DFT results

[r2SCAN+rVV10] SrO-terminated tetragonal SrTiO3(001), initially clean, with 2.5 HBr nm⁻² adsorbed, A = 1.21 nm² per surface cell (remark: from a provisional projection): mean H-O ICOHP (added H bonded to 1 O) = -9.25 eV, mean H-O bond order ICOBI (added H bonded to 1 O) = 0.72
[r2SCAN+rVV10] anatase TiO2(001) with 0.8 HBr per nm² adsorbed on the clean surface, A = 1.28 nm² per surface cell (remark: a rebuilt layer, which a real surface needn't reach; from a provisional projection; the starting surface has a lower form): mean H-O ICOHP (added H bonded to 1 O) = -9.44 eV, mean H-O bond order ICOBI (added H bonded to 1 O) = 0.79